| formula | symmetry | method | harmonic average of the effective mass of holes over crystal directions [m₀] | Voigt–Reuss–Hill shear modulus [GPa] | E_VRH [GPa] | single-crystal elastic constant C11 [GPa] | single-crystal elastic constant C12 [GPa] |
|---|---|---|---|---|---|---|---|
| tetragonal BaTiN2 | I-42d | DFT-PBEsol | 0.684 | 34.06 | 91.95 | 200.9 | 73.33 |